Calculated properties

Task: estimate the spin-polarised G₀W₀@r2SCAN (with r2SCAN+U's spin-orbit coupling added) result for CuO6V2 in P-1 (start: r²SCAN).
Answer: Eg (r²SCAN+G₀W₀+SOC) 2.61 eV, CBM exchange splitting Δex (G₀W₀/r²SCAN + SOC) 0.91 eV and E(lowest empty d) − E_CBM (G₀W₀/r²SCAN + SOC) 0.00 eV

Task: estimate the spin-polarised G₀W₀@r2SCAN (with r2SCAN+U's spin-orbit coupling added) result for BaCrO6Te in C2 (start: r²SCAN).
Answer: Eg (r²SCAN+G₀W₀+SOC) 2.42 eV, CBM exchange splitting Δex (G₀W₀/r²SCAN + SOC) 0.00 eV and E(lowest empty d) − E_CBM (G₀W₀/r²SCAN + SOC) 0.00 eV

Q: What does spin-polarised G₀W₀@r2SCAN (with r2SCAN+U's spin-orbit coupling added) give for defect chalcopyrite Ga2MnS4 (start: r²SCAN)?
A: The Eg (r²SCAN+G₀W₀+SOC) is 3.98 eV, the CBM exchange splitting Δex (G₀W₀/r²SCAN + SOC) is 0.00 eV and the E(lowest empty d) − E_CBM (G₀W₀/r²SCAN + SOC) is 0.14 eV.

Task: estimate the spin-polarised G₀W₀@r2SCAN (with PBEsol+U's spin-orbit coupling added) result for Mn5O8 in C2/m (start: r²SCAN).
Answer: Eg (r²SCAN+G₀W₀+SOC) 2.05 eV, CBM exchange splitting Δex (G₀W₀/r²SCAN + SOC) 0.00 eV and E(lowest empty d) − E_CBM (G₀W₀/r²SCAN + SOC) 0.00 eV

Task: estimate the spin-polarised G₀W₀@r2SCAN (with PBEsol+U's spin-orbit coupling added) result for MgMn2O8Rh2 in Imm2 (start: r²SCAN).
Answer: Eg (r²SCAN+G₀W₀+SOC) 2.01 eV, CBM exchange splitting Δex (G₀W₀/r²SCAN + SOC) 0.00 eV and E(lowest empty d) − E_CBM (G₀W₀/r²SCAN + SOC) 0.00 eV

Q: What does spin-polarised G₀W₀@r2SCAN (with PBEsol+U's spin-orbit coupling added) give for HfO6V2 in C2/m (start: r²SCAN)?
A: The Eg (r²SCAN+G₀W₀+SOC) is 1.98 eV, the CBM exchange splitting Δex (G₀W₀/r²SCAN + SOC) is 0.00 eV and the E(lowest empty d) − E_CBM (G₀W₀/r²SCAN + SOC) is 0.00 eV.

Task: estimate the spin-polarised G₀W₀@r2SCAN (with r2SCAN+U's spin-orbit coupling added) result for ferberite (FeO4W) in P2/c (start: r²SCAN).
Answer: Eg (r²SCAN+G₀W₀+SOC) 1.11 eV, CBM exchange splitting Δex (G₀W₀/r²SCAN + SOC) 0.00 eV and E(lowest empty d) − E_CBM (G₀W₀/r²SCAN + SOC) 0.00 eV